compound & space group & functional & distance between the nearest platinum and gallium atoms [angstrom] & distance between the nearest platinum and tantalum atoms [angstrom] \\
\hline
tetragonal Ga1 Pt2 Ta1 & P4/mmm & r²SCAN & 2.70 & 2.83 \\